Computed values

When cubic ordered Mg₀.₇₅Zn₀.₂₅O (space group Pm3̄m) is calculated with hybrid DFT (HSE06), the computed band gap is 3.97 eV.